Simulation summary

Crystal; System; Theory; Remark; O 1s core-level shift (CLS) from the mean O binding energy in the pristine film [eV]
InGaZnO4 (amorphous, low density, 5.53 g/cm³); "O atom (neighbours Zn at 1.92 Å (which has 5 O), In at 2.02 Å (5 O), In at 2.06 Å (4 O); 2.77 Å from the defect) at an O vacancy holding two H (charge 0; as two H on metals; the missing O was bonded to 1 In, 1 Ga and 1 Zn; nearest metals Zn at 2.6 Å, In at 2.6 Å, Ga at 2.7 Å, Zn at 2.9 Å and Zn at 3.2 Å)"; r²SCAN ΔSCF; "not checked against measurements; a learned potential made the glass"; -0.90